Calculations on gaseous Cu2C4H6O4 in the saturated vapor over solid Cu(OAc) (chain polymer in P21/m, Z(primitive) = 4) with PBE0-D4//rev-vdW-DF2 (remark: the same calculation in rev-vdW-DF2 missed its lab check on differences between like compounds; melting and decomposition are ignored; this method overstates metal-organics' vapor pressures, on average over tenfold; a free molecule has an imaginary mode) yield a mole fraction (at the temperature where the vapor pressure is 1 Torr) of 1. With PBEsol ΔSCF on r2SCAN+rVV10 geometries, we obtain for a surface Ru atom (bonded to O and 9 Ru, and to B of the adsorbate; 1.2 Å below the adsorbate-free surface's top heavy atom) beside reacted BH3 (split into BH2 (on O and Ru) and H (on Ru)) on (0001) face of ruthenium with 25% of its hcp hollows filled by oxygen in a 2×2 superstructure (adsorbed at an areal density of 0.99/nm²) (remark: its lab check passed, but had no case like this; other products may be lower) a core-level Ru 3d5/2 binding energy (from the Fermi level, calibrated to one measured line) of 280.06 eV and a core-level Ru 3d5/2 binding-energy shift (relative to the substrate's own line) of 0.07 eV. Calculations on a Zn atom (bonded to 4 O; 3.97 Å from the defect) at an O vacancy holding two H (charge 0; as two H on metals; the missing O was bonded to 1 In, 2 Ga and 1 Zn; nearest metals Ga at 1.8 Å, Ga at 2.1 Å, In at 2.1 Å, Zn at 2.6 Å and Zn at 3.6 Å) in a-InGaZnO (In:Ga:Zn = 1:2:1) with HSE06 on r2SCAN geometries (remark: such values missed their lab check; a learned potential made the glass) yield a quadrupole coupling C_Q of ⁶⁷Zn of 18.1 MHz. Calculations on the reaction In-O + H2O → In-OH + H-O of one molecule with one In-O bond in amorphous InGaZnO4 (at one 2.27 Å bond picked as typical, with the attacked In bonded to 6 O, and the leaving O to 2 Ga, 1 Zn and 1 In at angles of 95°, 96° and 96° to the bond) with transition-state theory on r2SCAN+rVV10 (remark: not checked against measurements; a learned potential made the glass; other bonds change too; includes the molecule's move from another atom, where it may react more easily; the attacked bond doesn't fully break; a higher saddle may lie on the way; no tunnelling or back reaction) yield a log10 of the prefactor in s⁻¹ (including the zero-point term, 25 °C) of 14.3, a log10 of the prefactor in s⁻¹ (including the zero-point term, 400 °C) of 13.8 and a log10 of the prefactor in s⁻¹ (including the zero-point term, 900 °C) of 13.6. With HSE06 ΔSCF on r2SCAN geometries, we obtain for an O atom (neighbours Ga at 1.81 Å (which has 4 O), Ga at 1.85 Å (4 O), Zn at 1.99 Å (5 O)) in amorphous In-Ga-Zn oxide (In:Ga:Zn = 1:4:1) (defect-free, quenched sample 1) (remark: not checked against measurements; a learned potential made the glass) a core-level O 1s binding-energy shift (relative to its element's mean in the defect-free film) of 0.51 eV. With r2SCAN-D4//ωB97X-D3(BJ), we obtain for the reaction SiOI<sub>2</sub>(g) + e⁻ → SiI<sub>2</sub>⁺(g) + O⁻(g) + e⁻ (remark: not checked against measurements) a thermochemical threshold energy at 0 K of 12.61 eV. With PBEsol + Landauer transport, we obtain for W segregated at the fcc Rh Σ5 (210)[001] symmetric tilt GB (sitting substitutionally on Rh positions, solute excess counted as 6.19 solute atoms per nm²) (remark: the same calculation in r2SCAN missed its lab check on pure metals' clean boundaries; may not be converged) a specific resistance added to the clean boundary's of 0.447 fΩ m², a specific resistance of 0.765 fΩ m², a mean electron reflection probability of 64.2 % and a Landauer conductance per area of 0.8389 ×10¹⁵ S/m². With HSE06 on r2SCAN geometries, we obtain for an O atom (bonded to 3 In and 1 Zn at 1.92 to 2.33 Å) in a-InGaZnO (In:Ga:Zn = 5:1:6) (defect-free, melt-quenched sample 4) (remark: such values missed their lab check; a learned potential made the glass) a quadrupole coupling C_Q of ¹⁷O of -2.46 MHz.